Computed values

Task: estimate the r2SCAN+rVV10 result for a gain peak (mostly the umbrella of CH3 bonded to Si) in the infrared difference spectrum (after less before, reacting groups only, field normal to the surface, 20 cm-1 line width) of the step O-H* + SiMe3(NMe2) → O-SiMe3* + HNMe2 on α-cristobalite SiO2(101) with a single-silanol density of 4.9 nm⁻² (lateral cell size 1.6 nm²) (remark: not checked against measurements; the product may have lower forms).
Answer: integrated absorption intensity A gained per cell, as for one IR line of equal height 17 km/mol

Task: estimate the DFT-PBEsol result for boundary diffusion of Zr in hcp Ru along the (11-22)[1-100] symmetric tilt boundary (remark: the same calculation in r2SCAN missed its lab check).
Answer: E_segr vs the solute in its ground-state site in bulk Ru (<0 = bound) -0.61 eV

Q: What does RPBE//rev-vdW-DF2 give for N(CH3)2 adsorbed on Si-terminated Mo3Si(110) precovered with 8.9 C per nm² (1.35 nm² cell) (remark: the same calculation in rev-vdW-DF2 missed its lab check on clean surfaces; the surface itself rearranges; may include a further rebuilding of the surface)?
A: The ΔEf (vs. CH4(g), NH3(g), H2(g)) is 1.53 eV and the E_ads − E_ads(clean surface), positive if weaker is -0.62 eV.

Q: What does r2SCAN+rVV10 give for the ligand transfer F* + BBr3 → Br* + BFBr2, which hands Br to a top Al atom (originally bonded to 4 F and 2 O) on amorphous AlOF (1.39 nm² cell) (remark: not checked against measurements; one site of one small amorphous model; the starting site has a lower form)?
A: The pre-reaction adsorption energy, negative for a bound state is -0.66 eV, the ΔE_rxn (separated reactants → separated products) is -0.33 eV and the final-state energy before desorption, relative to the separated reactants is -0.02 eV.

Task: estimate the rev-vdW-DF2 + harmonic transition-state theory result for inward diffusion of N at the Rh(100) surface (the most weakly bound atom of an adsorbed layer of 10.4 N atoms/nm² (6 per cell), with the others left on the surface, from its most stable site on the surface to that up to 2.15 Å deep) (remark: not checked against measurements; metastable, as a structure with two adatoms bonded lies lower; a lower route may have been missed).
Answer: base-10 logarithm of the rate constant in s⁻¹ at 200 °C 5.9, base-10 logarithm of the rate constant in s⁻¹ at 300 °C 7.2 and base-10 logarithm of the rate constant in s⁻¹ at 400 °C 8.0

Task: estimate the LAK on r2SCAN geometries result for an O atom (bonded to 1 In, 1 Ga and 1 Zn; 3.01 Å from the defect) at interstitial H (charge -1; as H on metal; nearest metals Zn at 1.7 Å, Ga at 1.7 Å, Zn at 2.6 Å, Ga at 3.2 Å and In at 3.3 Å) in amorphous phase of In-Ga-Zn-O with 1:1:2 cation stoichiometry (remark: such values missed their lab check; a learned potential made the glass; usually not the lowest form at this charge; includes a lasting rearrangement of the glass).
Answer: ¹⁷O NMR quadrupolar coupling parameter C_Q 4.65 MHz

Q: What does r2SCAN ΔSCF give for a Ta–La defect pair (Ta_Hf–La_Hf) in ordered Hf0.5Zr0.5O2 (space group Pc, monoclinic) (polar orthorhombic phase, Hf and Zr in alternate (001) planes, charge 0, atom: O with 1 Ta at 1.88 Å, 1 Zr at 2.22 Å and 1 La at 2.43 Å, 1.9 Å from the defect) (remark: such values missed their lab check)?
A: The O 1s BE shift referenced to the same crystallographic site in the pristine host is 0.33 eV, the O 1s core-level shift with respect to the site-averaged pristine bulk value is 0.11 eV, the initial-state O 1s binding-energy shift with respect to the corresponding site in the pristine crystal is 0.48 eV and the final-state relaxation contribution to the O 1s BE shift from the perfect-lattice value at the same site is -0.15 eV.

Q: What does PBEsol ΔSCF on r2SCAN+rVV10 geometries give for an N atom (in C6H18N3Sn; bonded to 2 C and Sn; accepting an H bond from O) of the adsorbed product of the step O-H* + Sn(NMe2)4 → O-Sn(NMe2)3* + HNMe2 on hydroxylated monoclinic (-111) HfO2 with surface densities of 2.3 × 10¹⁴ cm⁻² terminal OH, 2.3 × 10¹⁴ cm⁻² bridging OH and 2.3 × 10¹⁴ cm⁻² H2O (coverage = 0.76/nm2) (remark: its lab check passed, but had no case like this; the product may have lower forms)?
A: The N 1s binding energy (referenced to the vacuum level of the adsorbate-free surface, calibrated to one measured line) is 402.73 eV.

Q: What does binary-encounter-Bethe (BEB) theory on G0W0 levels//ωB97X-D3(BJ) give for gaseous GaMe(NH2) (name: amido(methyl)gallium) (remark: not checked against measurements)?
A: The electron-impact TICS at 8 eV is 0.0632 Å², the electron-impact TICS at 10 eV is 0.403 Å², the electron-impact TICS at 12 eV is 1.00 Å², the electron-impact TICS at 15 eV is 2.05 Å², the electron-impact TICS at 20 eV is 4.15 Å² and the electron-impact TICS at 30 eV is 6.93 Å².

Task: estimate the ωB97M-V//ωB97X-D3(BJ) result for the gas-phase insertion TaH3Cp2 + SiHCl → TaH2(SiH2Cl)Cp2 (remark: this method missed its lab check on activation energies).
Answer: 298 K activation enthalpy for the singlet channel measured from the separated-reactant asymptote -82.0 kJ/mol

Task: estimate the harmonic transition-state theory on r2SCAN+rVV10//rev-vdW-DF2 result for the surface reaction Si3H8(a) → SiH3SiHSiH3(a) + H(a) on the Si termination of TaSi2(10-12) in the presence of 11.8 preadsorbed Si atoms per nm² (simulation cell of 1.53 nm² in the surface plane) (remark: the same calculation in rev-vdW-DF2 missed its lab check on clean surfaces' barriers).
Answer: log10 of the forward rate constant in s⁻¹ at 200 °C 7.9, log10 of the forward rate constant in s⁻¹ at 300 °C 8.6, log10 of the forward rate constant in s⁻¹ at 400 °C 9.1, log₁₀(k_−1/s⁻¹), reverse step, per site with θ = 1 for each reacting adsorbate, T = 300 °C -3.8 and base-10 logarithm of the reactive sticking coefficient at 300 °C -3.0

Q: What does DFT-HSE06 give for a F–Nb defect pair (F_i–Nb_Zr) in monoclinic zirconia (charge -1, spin 1/2, about C1 symmetry, nucleus: Nb with 7 O at 1.97 to 2.39 Å, part of the defect and with the most spin) (remark: transition-metal guests' couplings missed their lab check; much of the isotropic part may be the PAW potential's error; the PAW potential put a test molecule's isotropic part far off; the orbital term is left out, and may be large)?
A: The principal component of A(⁹³Nb) with the smallest absolute value is -84.2 MHz, the intermediate-magnitude principal value of the ⁹³Nb hyperfine tensor is -114 MHz, the principal component of A(⁹³Nb) with the largest absolute value is -396 MHz and the core contribution to the ⁹³Nb Fermi contact term is -48.2 MHz.